Compound & Space group & Method & Remark & Result & experiment \\
\hline
I4/mmm Ba4Sb2O(101) on Fm-3m BaTe(100) & - & r²SCAN+rVV10 with HSE06 band edges & - & ΔE_v (Ba4Sb2O relative to BaTe) 1.19 eV; ΔE_c (Ba4Sb2O relative to BaTe) 0.105 eV & - \\
cubic NaH(100)/tetragonal SnO2(110) stack, coincidence cell 2 & - & r²SCAN+rVV10 with HSE06 band edges & - & ΔE_v (NaH relative to SnO2) 2.18 eV; ΔE_c (NaH relative to SnO2) 4.22 eV & - \\
trigonal Ta2C(10-10)/orthorhombic MgNb2O6(110) Schottky contact & - & r²SCAN+rVV10 with HSE06 band edges & this method failed a lab check: a barrier's change between two metals on one substrate & Schottky barrier Φ_n 0.595 eV; Schottky barrier Φ_p 4.59 eV & - \\
cubic Ta(100)/tetragonal ZrO2(001) & - & r²SCAN+rVV10 & this method failed a lab check: work of separation & ideal work of separation 2.49 J m⁻² & - \\
Y(0001)/1L-WSi2N4 junction & - & r²SCAN+rVV10 & the sheet didn't stay whole & work per unit area to rigidly separate the interface 2.17 J m⁻²; interlayer spacing at the contact 2.62 Å; work function Φ of the contact 3.17 eV; vacuum level change (sheet-covered minus bare surface) 0.810 eV & - \\
rhombohedral CrGeTe3(0001)/cubic BAs(111)B & - & r²SCAN+rVV10 & - & ideal work of separation 0.254 J m⁻²; minimum interfacial distance 3.60 Å & - \\
In0.1875Al0.8125As/InP heterojunction on InP(001) & - & HSE06 + SOC & - & ΔE_c (InP relative to In0.1875Al0.8125As) -0.479 eV; ΔE_v (In0.1875Al0.8125As relative to InP) 0.110 eV; calculated bandgap of In0.1875Al0.8125As 1.75 eV; calculated bandgap of InP 1.38 eV & - \\
bilayer with MoO3 on top of PtTe2 & - & r²SCAN+rVV10 & unreliable, as it has next to no gap & binding energy per unit area 16.6 meV/Å^2; d_int 3.08 Å & - \\
cubic LaBi(100)/monoclinic AlGa3N4(010) [wurtzite (11-20)] & - & r²SCAN+rVV10 & - & minimum interfacial distance 2.47 Å; potential step due to the interface dipole -0.448 eV & - \\
Sc on InGaAs2(001) & - & DFT-r2SCAN & - & interfacial energy per unit area (γ_int) -2.96 J m⁻² & - \\
Fm-3m ThP(100) on Fm-3m MgSe(100) & - & r²SCAN+rVV10 & - & minimum interfacial distance 2.83 Å; potential step due to the interface dipole -0.264 eV & - \\
cubic RhSi(100)/cubic In2O3(100) & - & r²SCAN+rVV10 & - & minimum interfacial distance 1.62 Å & - \\
I4/mmm Pt2Si(100) on I-42m Zr3GeO8(103) & - & r²SCAN+rVV10 & - & minimum interfacial distance 1.68 Å; potential step due to the interface dipole -0.190 eV & - \\
hexagonal Zr3Al3C5(0001)/cubic BP(111)B & - & r²SCAN+rVV10 & this method failed a lab check: work of separation & ideal work of separation 3.19 J m⁻² & - \\
hexagonal YB2(11-20)/tetragonal Nb5Se4(110), coincidence cell 4 & - & r²SCAN+rVV10 & - & ideal work of separation 1.97 J m⁻²; minimum interfacial distance 2.18 Å; contact potential difference (CPD) -0.708 eV & - \\
cubic MgO(100)/hexagonal BeO(10-10) stack & - & r²SCAN+rVV10 with HSE06 band edges & - & ΔE_v (MgO relative to BeO) 0.480 eV; ΔE_c (MgO relative to BeO) -2.42 eV & - \\
trigonal SrMg2Sb2(0001)/cubic GaAs(110) stack, coincidence cell 3 & - & r²SCAN+rVV10 with HSE06 band edges & - & ΔE_v (SrMg2Sb2 relative to GaAs) 0.267 eV; ΔE_c (SrMg2Sb2 relative to GaAs) 0.256 eV & - \\
YZr electrode on ZrO2 & - & DFT-r2SCAN & a learned potential made the glass; this method failed a lab check: effective work function on HfO₂ & WF_eff 3.56 eV & - \\
Au(111) in contact with WO3(001) & - & r²SCAN+rVV10 with HSE06 band edges & - & Schottky barrier Φ_n 0.493 eV & - \\
SiO2(001) [I-42d]/cubic AgSbF6(100) stack & - & r²SCAN+rVV10 with HSE06 band edges & - & ΔE_v (SiO2 relative to AgSbF6) -1.74 eV; ΔE_c (SiO2 relative to AgSbF6) 2.75 eV & - \\
tetragonal MnF2(110)/tetragonal SnO2(110) stack & - & r²SCAN+rVV10 with HSE06 band edges & - & ΔE_v (MnF2 relative to SnO2) 0.969 eV; ΔE_c (MnF2 relative to SnO2) 2.93 eV & - \\
orthorhombic CdP2(100)/trigonal Te(10-10) & - & r²SCAN+rVV10 & - & ideal work of separation 0.427 J m⁻²; minimum interfacial distance 2.99 Å; potential step due to the interface dipole 0.0242 eV & - \\
C49 titanium disilicide & Cmcm, #63 & DFT-r2SCAN & - & shear modulus 116 GPa; elastic modulus (E) 270 GPa & TiSi2 (C49, Cmcm): Young's modulus = 142 GPa (film, wafer curvature); TiSi2 (Fddd): shear modulus = 115 GPa \\
orthorhombic Mg2SiO4(100)/TiO2(100) [P42/mnm] & - & r²SCAN+rVV10 & - & ideal work of separation 1.73 J m⁻²; minimum interfacial distance 1.91 Å; potential step due to the interface dipole -2.69 eV & - \\